Compound	Symmetry	Case	Theory	Result
monoclinic ScNbFeSi2	C2/m, #12	double counting: fixed, kelvin: 600	PBEsol+DMFT at 600 K with a fixed double counting	minimum of the magnetic-ion character at the VBM and at the CBM (DMFT, 0 if gapless or if the gap is set by a wide band) 0.0 %
rhombohedral CuNiF6	R-3, #148	double counting: following, kelvin: 600	PBEsol+DMFT at 600 K	minimum of the magnetic-ion character at the VBM and at the CBM (DMFT, 0 if gapless or if the gap is set by a wide band) 33 %
Al3CrO6	R3	double counting: following, kelvin: 600	PBEsol+DMFT at 600 K	minimum of the magnetic-ion character at the VBM and at the CBM (DMFT, 0 if gapless or if the gap is set by a wide band) 81 %; mean persistent Cr moment (DMFT) 2.9 Bohr magnetons
orthorhombic Mn4FeIr	Cmmm, #65	double counting: fixed, kelvin: 600	PBEsol+DMFT at 600 K with a fixed double counting	minimum of the magnetic-ion character at the VBM and at the CBM (DMFT, 0 if gapless or if the gap is set by a wide band) 0.0 %
cubic Co2HfSi	Fm-3m, #225	double counting: fixed, kelvin: 600	PBEsol+DMFT at 600 K with a fixed double counting	minimum of the magnetic-ion character at the VBM and at the CBM (DMFT, 0 if gapless or if the gap is set by a wide band) 0.0 %
antiperovskite Mn3HgN	Pm-3m, #221	double counting: fixed, kelvin: 600	PBEsol+DMFT at 600 K with a fixed double counting	minimum of the magnetic-ion character at the VBM and at the CBM (DMFT, 0 if gapless or if the gap is set by a wide band) 0.0 %
cubic nickel(II) oxide	Fm-3m, #225	double counting: following, kelvin: 600	PBEsol+DMFT at 600 K	minimum of the magnetic-ion character at the VBM and at the CBM (DMFT, 0 if gapless or if the gap is set by a wide band) 0.0 %
tetragonal Ca2VO4	I4/mmm, #139	double counting: following, kelvin: 600	PBEsol+DMFT at 600 K	minimum of the magnetic-ion character at the VBM and at the CBM (DMFT, 0 if gapless or if the gap is set by a wide band) 0.0 %
orthorhombic MnB2O4	Ama2, #40	double counting: following, kelvin: 600	PBEsol+DMFT at 600 K	minimum of the magnetic-ion character at the VBM and at the CBM (DMFT, 0 if gapless or if the gap is set by a wide band) 0.0 %; mean persistent Mn moment (DMFT) 4.9 Bohr magnetons
Fe4ZrN5	I-4	double counting: following, kelvin: 600	PBEsol+DMFT at 600 K	minimum of the magnetic-ion character at the VBM and at the CBM (DMFT, 0 if gapless or if the gap is set by a wide band) 0.0 %
tetragonal ZrMn2P2	I4/mmm, #139	double counting: fixed, kelvin: 600	PBEsol+DMFT at 600 K with a fixed double counting	minimum of the magnetic-ion character at the VBM and at the CBM (DMFT, 0 if gapless or if the gap is set by a wide band) 0.0 %
tetragonal V2Mn4AlSi	P4/mmm, #123	double counting: fixed, kelvin: 600	PBEsol+DMFT at 600 K with a fixed double counting	minimum of the magnetic-ion character at the VBM and at the CBM (DMFT, 0 if gapless or if the gap is set by a wide band) 0.0 %
CdMn2O4	I41/amd	double counting: following, kelvin: 600	PBEsol+DMFT at 600 K	minimum of the magnetic-ion character at the VBM and at the CBM (DMFT, 0 if gapless or if the gap is set by a wide band) 65 %
tetragonal LuCo5Pd4	I4/mmm, #139	double counting: fixed, kelvin: 600	PBEsol+DMFT at 600 K with a fixed double counting	minimum of the magnetic-ion character at the VBM and at the CBM (DMFT, 0 if gapless or if the gap is set by a wide band) 0.0 %
monoclinic Li2FeO3	Cc, #9	double counting: following, kelvin: 600	PBEsol+DMFT at 600 K	minimum of the magnetic-ion character at the VBM and at the CBM (DMFT, 0 if gapless or if the gap is set by a wide band) 42 %
rhombohedral Ca2FeTaO6	R3, #146	double counting: following, kelvin: 600	PBEsol+DMFT at 600 K	minimum of the magnetic-ion character at the VBM and at the CBM (DMFT, 0 if gapless or if the gap is set by a wide band) 4 %
Cu3Au-type TiPt3	-	double counting: fixed, kelvin: 600	PBEsol+DMFT at 600 K with a fixed double counting	minimum of the magnetic-ion character at the VBM and at the CBM (DMFT, 0 if gapless or if the gap is set by a wide band) 0.0 %
hexagonal CsVF3	P63/mmc, #194	double counting: following, kelvin: 600	PBEsol+DMFT at 600 K	minimum of the magnetic-ion character at the VBM and at the CBM (DMFT, 0 if gapless or if the gap is set by a wide band) 85 %
rhombohedral TiMnCuBe3	R3m, #160	double counting: fixed, kelvin: 600	PBEsol+DMFT at 600 K with a fixed double counting	minimum of the magnetic-ion character at the VBM and at the CBM (DMFT, 0 if gapless or if the gap is set by a wide band) 0.0 %
tetragonal Ba2Co2As2Cl	I4/mmm, #139	u: 8.1, double counting: following, kelvin: 600	PBEsol+DMFT at 600 K with U = 8.1 eV	minimum of the magnetic-ion character at the VBM and at the CBM (DMFT, 0 if gapless or if the gap is set by a wide band) 0.0 %
tetragonal CsTi2OTe2	P4/mmm, #123	-	PBEsol+DMFT at 600 K with a fixed double counting	minimum of the magnetic-ion character at the VBM and at the CBM (DMFT, 0 if gapless or if the gap is set by a wide band) 0.0 %
cubic MgMnNiGa	F-43m, #216	double counting: fixed, kelvin: 600	PBEsol+DMFT at 600 K with a fixed double counting	minimum of the magnetic-ion character at the VBM and at the CBM (DMFT, 0 if gapless or if the gap is set by a wide band) 0.0 %
rhombohedral lutetium chromite	R-3, #148	double counting: following, kelvin: 600	PBEsol+DMFT at 600 K	minimum of the magnetic-ion character at the VBM and at the CBM (DMFT, 0 if gapless or if the gap is set by a wide band) 79 %; mean persistent Cr moment (DMFT) 2.9 Bohr magnetons
orthorhombic K2VAs2	Ibam, #72	double counting: fixed, kelvin: 600	PBEsol+DMFT at 600 K with a fixed double counting	minimum of the magnetic-ion character at the VBM and at the CBM (DMFT, 0 if gapless or if the gap is set by a wide band) 0.0 %